First-principles data

Crystal & Method & Remark & Result \\
\hline
ML SnSe/Pt(110) & r²SCAN+rVV10 with HSE06 band edges & the sheet didn't stay whole; this method failed a lab check: a barrier's change between two contacts, against spectra & electron barrier height 0.684 eV; hole barrier height 0.861 eV \\
SrTe(100) contacted by Au(111) & r²SCAN+rVV10 with HSE06 band edges & this method failed a lab check: a barrier's change between two metals on one substrate & electron barrier height 0.975 eV; hole barrier height 1.22 eV \\
Lu$_{2}$WO$_{6}$(100) contacted by Au(111) & r²SCAN+rVV10 with HSE06 band edges & this method failed a lab check: a barrier's change between two metals on one substrate & electron barrier height 1.74 eV; hole barrier height 3.01 eV \\
Fm-3m Pt(111) on P42/mnm SnO2(101) & r²SCAN+rVV10 with HSE06 band edges & this method failed a lab check: a barrier's change between two metals on one substrate & electron barrier height 0.554 eV; hole barrier height 2.30 eV \\
Pm-3m Cu3Au(100) on R-3m NaHF2(01-12) & r²SCAN+rVV10 with HSE06 band edges & this method failed a lab check: a barrier's change between two metals on one substrate & electron barrier height 3.01 eV; hole barrier height 6.40 eV \\
AlNbO$_{4}$(20$\bar{1}$) contacted by As(0001) & r²SCAN+rVV10 with HSE06 band edges & this method failed a lab check: a barrier's change between two metals on one substrate & electron barrier height 2.65 eV; hole barrier height 2.46 eV \\
ThO$_{2}$(111) contacted by A15 W(111) & r²SCAN+rVV10 with HSE06 band edges & this method failed a lab check: a barrier's change between two metals on one substrate & electron barrier height 1.85 eV; hole barrier height 4.18 eV \\
LaVO$_{4}$(011) contacted by Cu$_{3}$Al(100) & r²SCAN+rVV10 with HSE06 band edges & this method failed a lab check: a barrier's change between two metals on one substrate & electron barrier height 1.38 eV; hole barrier height 3.73 eV \\
SrSi on a Si(110) substrate & r²SCAN with HSE06 band edges & - & electron barrier height 0.449 eV; hole barrier height 0.670 eV \\
AgScSe$_{2}$(0001) contacted by Ti$_{2}$O(0001) & r²SCAN+rVV10 with HSE06 band edges & this method failed a lab check: a barrier's change between two metals on one substrate & electron barrier height 0.195 eV; hole barrier height 1.16 eV \\
hexagonal BN(0001) contacted by NdCd(110) & r²SCAN+rVV10 with HSE06 band edges & this method failed a lab check: a barrier's change between two metals on one substrate; 4f levels left out & electron barrier height 0.997 eV; hole barrier height 4.52 eV \\
Ga on an AlGaAs$_{2}$(001) substrate & r²SCAN with HSE06 band edges & this method failed a lab check: a barrier's change between two contacts on one III–V crystal; this method failed a lab check: a barrier's change between two nitrides or other such compounds on Si or Ge & electron barrier height 1.08 eV; hole barrier height 0.660 eV \\
cubic HfO$_{2}$(111) contacted by Ti$_{5}$Si$_{3}$(0001) & r²SCAN+rVV10 with HSE06 band edges & this method failed a lab check: a barrier's change between two metals on one substrate & electron barrier height 1.05 eV; hole barrier height 4.38 eV \\
Ba$_{5}$Ta$_{4}$O$_{15}$(0001) contacted by Pd$_{2}$B(101) & r²SCAN+rVV10 with HSE06 band edges & this method failed a lab check: a barrier's change between two metals on one substrate & electron barrier height 1.16 eV; hole barrier height 3.19 eV \\
SnSe(010) (Cmcm) contacted by TaNi$_{2}$(001) & r²SCAN+rVV10 with HSE06 band edges & this method failed a lab check: a barrier's change between two metals on one substrate & electron barrier height 0.0164 eV; hole barrier height 0.473 eV \\
K$_{2}$S$_{3}$(010) contacted by In(001) & r²SCAN+rVV10 with HSE06 band edges & this method failed a lab check: a barrier's change between two metals on one substrate & electron barrier height 0.789 eV; hole barrier height 1.58 eV \\
SrO(100) contacted by Cu(100) & r²SCAN+rVV10 with HSE06 band edges & this method failed a lab check: a barrier's change between two metals on one substrate & electron barrier height 1.62 eV; hole barrier height 3.15 eV \\
ML Sb$_{2}$Te$_{3}$/W(111) & r²SCAN+rVV10 with HSE06 band edges & the sheet didn't stay whole; this method failed a lab check: a barrier's change between two contacts, against spectra & electron barrier height 0.0234 eV; hole barrier height 0.711 eV \\
CuAu(101)/rhombohedral perovskite-structured LaAlO$_{3}$(11$\bar{2}$0) & r²SCAN+rVV10 with HSE06 band edges & - & electron barrier height 1.84 eV \\
ScF$_{3}$(110) contacted by TaGe$_{2}$(10$\bar{1}$0) & r²SCAN+rVV10 with HSE06 band edges & this method failed a lab check: a barrier's change between two metals on one substrate & electron barrier height 2.15 eV; hole barrier height 6.65 eV \\
InP(100) contacted by ScAs(100) & r²SCAN+rVV10 with HSE06 band edges & this method failed a lab check: a barrier's change between two metals on one substrate & electron barrier height 0.866 eV; hole barrier height 0.516 eV \\
Ar(100) contacted by TiN(100) & r²SCAN+rVV10 with HSE06 band edges & this method failed a lab check: a barrier's change between two metals on one substrate & electron barrier height 1.99 eV; hole barrier height 8.42 eV \\
Bi(0001)/B-type pentoxide-structured Ta$_{2}$O$_{5}$(100) & r²SCAN+rVV10 with HSE06 band edges & - & electron barrier height 0.571 eV \\
GeF$_{2}$(011) contacted by V$_{3}$B$_{4}$(110) & r²SCAN+rVV10 with HSE06 band edges & this method failed a lab check: a barrier's change between two metals on one substrate & electron barrier height 3.20 eV; hole barrier height 1.94 eV \\